compound & space group & system & theory & remark & result \\
\hline
CoSn-type RhPb & - & - & r²SCAN + spin-orbit coupling & not checked against measurements; the lattice has imaginary phonons at 295 K in one or more functionals & G/A (ballistic) across (0001) 0.838 ×10¹⁵ S/m²; G/A (ballistic) across (10-10) 0.216 ×10¹⁵ S/m²; G/A (ballistic) across (11-20) 0.221 ×10¹⁵ S/m²; G/A (ballistic) across (10-11) 0.636 ×10¹⁵ S/m²; orientation-averaged ballistic conductance per unit area 0.474 ×10¹⁵ S/m² \\
CuAuSn & #139 & r2SCAN structure & r²SCAN + spin-orbit coupling & - & G/A (ballistic) across (001) 0.504 ×10¹⁵ S/m²; G/A (ballistic) across (100) 0.741 ×10¹⁵ S/m²; G/A (ballistic) across (110) 0.719 ×10¹⁵ S/m²; G/A (ballistic) across (101) 0.740 ×10¹⁵ S/m²; G/A (ballistic) across (111) 0.719 ×10¹⁵ S/m² \\
LaPtIn & #189 & r2SCAN structure & GGA-PBEsol & - & G/A (ballistic) across (0001) 0.475 ×10¹⁵ S/m²; G/A (ballistic) across (10-10) 0.338 ×10¹⁵ S/m²; G/A (ballistic) across (11-20) 0.337 ×10¹⁵ S/m²; G/A (ballistic) across (10-11) 0.452 ×10¹⁵ S/m² \\
Mg2Ir5GeB2 & #127 & r2SCAN structure & HSE & - & G/A (ballistic) across (001) 0.367 ×10¹⁵ S/m²; G/A (ballistic) across (100) 0.207 ×10¹⁵ S/m²; G/A (ballistic) across (110) 0.198 ×10¹⁵ S/m²; G/A (ballistic) across (101) 0.357 ×10¹⁵ S/m²; G/A (ballistic) across (111) 0.349 ×10¹⁵ S/m² \\
TaMoN & #129 & r2SCAN structure & LAK & the lattice has imaginary phonons at 295 K in one or more functionals & G/A (ballistic) across (001) 0.195 ×10¹⁵ S/m²; G/A (ballistic) across (100) 0.729 ×10¹⁵ S/m²; G/A (ballistic) across (110) 0.640 ×10¹⁵ S/m²; G/A (ballistic) across (101) 0.680 ×10¹⁵ S/m²; G/A (ballistic) across (111) 0.622 ×10¹⁵ S/m² \\
A15 Mo3Ge & - & r2SCAN structure & LAK & - & G/A (ballistic) across (001) 0.827 ×10¹⁵ S/m²; G/A (ballistic) across (110) 0.788 ×10¹⁵ S/m²; G/A (ballistic) across (111) 0.789 ×10¹⁵ S/m² \\
NiAs-type PtBi & - & - & HSE & not checked against measurements & G/A (ballistic) across (0001) 0.682 ×10¹⁵ S/m²; G/A (ballistic) across (10-10) 0.810 ×10¹⁵ S/m²; G/A (ballistic) across (11-20) 0.824 ×10¹⁵ S/m²; G/A (ballistic) across (10-11) 0.766 ×10¹⁵ S/m²; orientation-averaged ballistic conductance per unit area 0.760 ×10¹⁵ S/m² \\
TaNi2TeSe & #62 & r2SCAN structure, axes b < a < c & r²SCAN + spin-orbit coupling & without dispersion, so weakly bound layers or chains may lie too far apart & G/A (ballistic) across (111) 0.401 ×10¹⁵ S/m² \\
C15 CaPt2 & - & r2SCAN structure & HSE & - & G/A (ballistic) across (001) 0.668 ×10¹⁵ S/m²; G/A (ballistic) across (110) 0.685 ×10¹⁵ S/m²; G/A (ballistic) across (111) 0.644 ×10¹⁵ S/m² \\
Li4Ba3Sb4 & #71 & r2SCAN structure, axes a < b < c & r²SCAN + spin-orbit coupling & without dispersion, so weakly bound layers or chains may lie too far apart; its Fermi surface is small, so slight doping could change this greatly; it has a gap, or nearly one, in some functional, so may be no metal & G/A (ballistic) across (111) 0.0270 ×10¹⁵ S/m² \\
B2 CuZn & - & - & TASK & not checked against measurements & G/A (ballistic) across (001) 1.04 ×10¹⁵ S/m²; G/A (ballistic) across (110) 1.03 ×10¹⁵ S/m²; G/A (ballistic) across (111) 1.09 ×10¹⁵ S/m²; orientation-averaged ballistic conductance per unit area 1.05 ×10¹⁵ S/m² \\
filled beta-Mn-type Mo3Pt2N & - & r2SCAN structure & r²SCAN + spin-orbit coupling & - & G/A (ballistic) across (001) 0.107 ×10¹⁵ S/m²; G/A (ballistic) across (110) 0.104 ×10¹⁵ S/m²; G/A (ballistic) across (111) 0.106 ×10¹⁵ S/m² \\
Hf2Si & #140 & r2SCAN structure & GGA-PBEsol & - & G/A (ballistic) across (001) 0.547 ×10¹⁵ S/m²; G/A (ballistic) across (100) 0.290 ×10¹⁵ S/m²; G/A (ballistic) across (110) 0.285 ×10¹⁵ S/m²; G/A (ballistic) across (101) 0.478 ×10¹⁵ S/m²; G/A (ballistic) across (111) 0.434 ×10¹⁵ S/m² \\
YNi2Si2 & #139 & r2SCAN structure & GGA-PBEsol & - & G/A (ballistic) across (001) 0.799 ×10¹⁵ S/m²; G/A (ballistic) across (100) 0.673 ×10¹⁵ S/m²; G/A (ballistic) across (110) 0.645 ×10¹⁵ S/m²; G/A (ballistic) across (101) 0.718 ×10¹⁵ S/m²; G/A (ballistic) across (111) 0.674 ×10¹⁵ S/m² \\
Lu6MoSb2 & #189 & r2SCAN structure & r²SCAN & without dispersion, so weakly bound layers or chains may lie too far apart & G/A (ballistic) across (0001) 0.0488 ×10¹⁵ S/m²; G/A (ballistic) across (10-10) 0.0797 ×10¹⁵ S/m²; G/A (ballistic) across (11-20) 0.0814 ×10¹⁵ S/m²; G/A (ballistic) across (10-11) 0.0587 ×10¹⁵ S/m² \\
MgAl2 & #141 & r2SCAN structure & LAK & - & G/A (ballistic) across (001) 0.888 ×10¹⁵ S/m²; G/A (ballistic) across (100) 0.986 ×10¹⁵ S/m²; G/A (ballistic) across (110) 1.02 ×10¹⁵ S/m²; G/A (ballistic) across (101) 0.983 ×10¹⁵ S/m²; G/A (ballistic) across (111) 1.02 ×10¹⁵ S/m² \\
Rh2Si & #62 & - & TASK & not checked against measurements & G/A (ballistic) across (001) 0.610 ×10¹⁵ S/m²; G/A (ballistic) across (100) 0.500 ×10¹⁵ S/m²; G/A (ballistic) across (010) 0.484 ×10¹⁵ S/m²; G/A (ballistic) across (110) 0.489 ×10¹⁵ S/m²; G/A (ballistic) across (101) 0.558 ×10¹⁵ S/m²; G/A (ballistic) across (011) 0.533 ×10¹⁵ S/m² \\
Nb2SnC MAX phase & P63/mmc & - & r²SCAN & not checked against measurements & G/A (ballistic) across (0001) 0.462 ×10¹⁵ S/m²; G/A (ballistic) across (10-10) 0.721 ×10¹⁵ S/m²; G/A (ballistic) across (11-20) 0.709 ×10¹⁵ S/m²; G/A (ballistic) across (10-11) 0.714 ×10¹⁵ S/m²; orientation-averaged ballistic conductance per unit area 0.650 ×10¹⁵ S/m² \\
WAlB MAB phase & - & - & RPBE & not checked against measurements & G/A (ballistic) across (111) 0.379 ×10¹⁵ S/m²; orientation-averaged ballistic conductance per unit area 0.330 ×10¹⁵ S/m² \\
hexagonal close-packed Os & - & - & LAK & not checked against measurements & G/A (ballistic) across (0001) 1.40 ×10¹⁵ S/m²; G/A (ballistic) across (10-10) 1.07 ×10¹⁵ S/m²; G/A (ballistic) across (11-20) 1.13 ×10¹⁵ S/m²; G/A (ballistic) across (10-11) 1.29 ×10¹⁵ S/m²; orientation-averaged ballistic conductance per unit area 1.30 ×10¹⁵ S/m² \\
FeSi-type PdGa & - & r2SCAN structure & r²SCAN & - & G/A (ballistic) across (001) 0.474 ×10¹⁵ S/m²; G/A (ballistic) across (110) 0.451 ×10¹⁵ S/m²; G/A (ballistic) across (111) 0.472 ×10¹⁵ S/m² \\
Lu3Ni7B2 & #194 & r2SCAN structure & GGA-PBEsol & - & G/A (ballistic) across (0001) 0.498 ×10¹⁵ S/m²; G/A (ballistic) across (10-10) 0.334 ×10¹⁵ S/m²; G/A (ballistic) across (11-20) 0.339 ×10¹⁵ S/m²; G/A (ballistic) across (10-11) 0.365 ×10¹⁵ S/m² \\
La2Ir3Ge5 & Ibam & r2SCAN structure, axes c < a < b & r²SCAN & - & G/A (ballistic) across (111) 0.234 ×10¹⁵ S/m² \\
Zr5AlPb3 & #193 & r2SCAN structure & r²SCAN + spin-orbit coupling & - & G/A (ballistic) across (0001) 0.422 ×10¹⁵ S/m²; G/A (ballistic) across (10-10) 0.208 ×10¹⁵ S/m²; G/A (ballistic) across (11-20) 0.208 ×10¹⁵ S/m²; G/A (ballistic) across (10-11) 0.365 ×10¹⁵ S/m² \\